{"formula": "amorphous oxide with a metal composition of In:Ga:Zn = 1:4:1", "case": "Ga atom (bonded to 4 O at 1.83 to 1.92 Å), defect-free, quenched sample 3", "xc": "DFT (r2SCAN)", "remark": "such values missed their lab check; a learned potential made the glass", "⁷¹Ga quadrupole coupling constant (C_Q) [MHz]": 13.2, "EFG asymmetry parameter η": 0.88}
{"formula": "amorphous In-Ga-Zn oxide (In:Ga:Zn = 2:3:1)", "case": "Ga atom (bonded to 4 O; 3.86 Å from the defect) at an O vacancy holding one H (charge -1; as H on metal; the missing O was bonded to 1 In and 2 Ga; nearest metals In at 1.8 Å, Ga at 1.8 Å, Ga at 2.4 Å, Zn at 2.8 Å and In at 2.9 Å)", "xc": "DFT (r2SCAN)", "remark": "such values missed their lab check; a learned potential made the glass; metals trap two of the electrons, and in HSE06 such forms are almost never as stable as charge +1", "⁷¹Ga quadrupole coupling constant (C_Q) [MHz]": 13.1, "EFG asymmetry parameter η": 0.40}
{"formula": "amorphous oxide with a metal composition of In:Ga:Zn = 3:1:1", "case": "Ga atom (bonded to 5 O; 2.69 Å from the defect) at interstitial H (charge +1; as a hydroxyl; nearest metals In at 2.6 Å, Ga at 2.7 Å, In at 2.7 Å, In at 2.8 Å and In at 2.8 Å)", "xc": "HSE06 on r2SCAN geometries", "remark": "such values missed their lab check; a learned potential made the glass", "⁷¹Ga quadrupole coupling constant (C_Q) [MHz]": 10.3}
{"formula": "non-crystalline In-Ga oxide of metal composition In:Ga = 1:5", "case": "Ga atom (bonded to 4 O at 1.81 to 1.94 Å), defect-free, quenched sample 7", "xc": "DFT (r2SCAN)", "remark": "such values missed their lab check; a learned potential made the glass", "⁷¹Ga quadrupole coupling constant (C_Q) [MHz]": 16.8, "EFG asymmetry parameter η": 0.71}
{"formula": "amorphous In-Ga oxide (In:Ga = 1:2)", "case": "Ga atom (with a share of the trapped electrons; neighbours O at 1.86, 1.91 and 2.28 Å; H at 1.79 Å; nearest metal Ga at 2.47 Å; 1.38 Å from the defect) at an O vacancy holding one H (charge -1; as H on metal; the missing O was bonded to 2 Ga; nearest metals Ga at 1.4 Å, Ga at 1.7 Å, Ga at 2.6 Å, In at 2.9 Å and In at 3.5 Å)", "xc": "DFT (r2SCAN)", "remark": "such values missed their lab check; a learned potential made the glass; metals trap two of the electrons, and in HSE06 such forms are almost never as stable as charge +1", "⁷¹Ga quadrupole coupling constant (C_Q) [MHz]": -23.5, "EFG asymmetry parameter η": 0.89}
{"formula": "non-crystalline Ga-Zn oxide of metal composition Ga:Zn = 5:1", "case": "Ga atom (bonded to 5 O; 3.27 Å from the defect) at an O vacancy holding one H (charge -1; as H on metal; the missing O was bonded to 3 Ga; nearest metals Ga at 1.6 Å, Ga at 1.7 Å, Ga at 2.1 Å, Ga at 3.2 Å and Ga at 3.6 Å)", "xc": "HSE06 on r2SCAN geometries", "remark": "such values missed their lab check; a learned potential made the glass; metals trap two of the electrons", "⁷¹Ga quadrupole coupling constant (C_Q) [MHz]": -15.6}
{"formula": "amorphous In-Ga-Zn oxide (In:Ga:Zn = 3:2:1)", "case": "Ga atom (bonded to 4 O at 1.82 to 1.87 Å) (the higher in coupling of 2 such), defect-free, quenched sample 6", "xc": "DFT (r2SCAN)", "remark": "such values missed their lab check; a learned potential made the glass", "⁷¹Ga quadrupole coupling constant (C_Q) [MHz]": 19.8, "EFG asymmetry parameter η": 0.36}
{"formula": "non-crystalline Ga-Zn oxide of metal composition Ga:Zn = 1:1", "case": "Ga atom (bonded to 4 O; 3.35 Å from the defect) at interstitial H (charge +1; as a hydroxyl; nearest metals Zn at 2.3 Å, Ga at 2.6 Å, Ga at 2.6 Å, Zn at 2.6 Å and Zn at 2.7 Å)", "xc": "HSE06 on r2SCAN geometries", "remark": "such values missed their lab check; a learned potential made the glass", "⁷¹Ga quadrupole coupling constant (C_Q) [MHz]": 13.1}
{"formula": "non-crystalline Ga-Zn oxide of metal composition Ga:Zn = 2:1", "case": "Ga atom (bonded to 4 O; 2.30 Å from the defect) at interstitial H (charge +1; as a hydroxyl; nearest metals Ga at 2.3 Å, Ga at 2.6 Å, Ga at 2.7 Å, Ga at 3.1 Å and Ga at 3.3 Å)", "xc": "HSE06 on r2SCAN geometries", "remark": "such values missed their lab check; a learned potential made the glass; includes a lasting rearrangement of the glass", "⁷¹Ga quadrupole coupling constant (C_Q) [MHz]": 18.6}
{"formula": "amorphous In-Ga-Zn oxide (In:Ga:Zn = 1:2:1)", "case": "Ga atom (bonded to 4 O and 1 H; to 4 O without the defect; 1.80 Å from the defect) at an O vacancy holding one H (charge -1; as H on metal; the missing O was bonded to 1 In and 2 Ga; nearest metals Ga at 1.9 Å, Ga at 1.9 Å, Zn at 3.0 Å, Ga at 3.1 Å and Ga at 3.2 Å)", "xc": "HSE06 on r2SCAN geometries", "remark": "such values missed their lab check; a learned potential made the glass; it may ionize in a larger cell; metals trap two of the electrons, and in HSE06 such forms are almost never as stable as charge +1; includes a lasting rearrangement of the glass", "⁷¹Ga quadrupole coupling constant (C_Q) [MHz]": 14.2}
{"formula": "InGaZnO₄ quenched into the amorphous state at 3 K ps⁻¹", "case": "Ga atom (bonded to 5 O; 3.80 Å from the defect) at interstitial H (charge -1; as H on metal; nearest metals In at 1.8 Å, Zn at 2.5 Å, Ga at 2.9 Å, In at 3.1 Å and Ga at 3.1 Å)", "xc": "LAK on r2SCAN geometries", "remark": "such values missed their lab check; a learned potential made the glass; usually not the lowest form at this charge; includes a lasting rearrangement of the glass", "⁷¹Ga quadrupole coupling constant (C_Q) [MHz]": 10.5}
{"formula": "amorphous Ga-Zn oxide (Ga:Zn = 1:5)", "case": "Ga atom (bonded to 4 O; 2.95 Å from the defect) at interstitial H (charge -1; as H on metal; nearest metals Zn at 1.6 Å, Zn at 1.7 Å, Zn at 2.5 Å, Zn at 3.0 Å and Ga at 3.0 Å)", "xc": "LAK on r2SCAN geometries", "remark": "such values missed their lab check; a learned potential made the glass; usually not the lowest form at this charge; includes a lasting rearrangement of the glass", "⁷¹Ga quadrupole coupling constant (C_Q) [MHz]": 10.1}